Calculated properties

| Formula | Symmetry | Case | Functional | Result |
|---|---|---|---|---|
| ZrNiAl-type LaPtSn | - | wavelength: 633, thickness: 10 | r²SCAN | lowest plasma energy ħω_p over all polarisations 1.60 eV; spectral reflectance at 633 nm 57 %; localized surface plasmon resonance quality factor −ε1/ε2 at 633 nm 0.03; L* 76; CIE a* 5; CIELAB b* 3 |
| CaTeBrF | P4/nmm | - | r²SCAN+rVV10 | lowest plasma energy ħω_p over all polarisations 0.00 eV; flat-surface solar absorptance 65 %; localized surface plasmon resonance quality factor −ε1/ε2 at 1550 nm 4.58; spectral reflectance at 1550 nm 65 %; polarization-dependent reflectance difference (1550 nm) 83 points |
| BaBi2Sb | P4/mmm | wavelength: 633, thickness: 10 | GGA-PBEsol | lowest plasma energy ħω_p over all polarisations 6.20 eV; spectral reflectance at 633 nm 75 %; localized surface plasmon resonance quality factor −ε1/ε2 at 633 nm 1.16; L* 87; CIE a* 2; CIELAB b* 6 |
| tetragonal GeP | I4mm | wavelength: 800, thickness: 10 | GGA-PBEsol | lowest plasma energy ħω_p over all polarisations 3.40 eV; spectral reflectance at 800 nm 60 %; localized surface plasmon resonance quality factor −ε1/ε2 at 800 nm 0.04; L* 80; CIE a* -2; CIELAB b* -8 |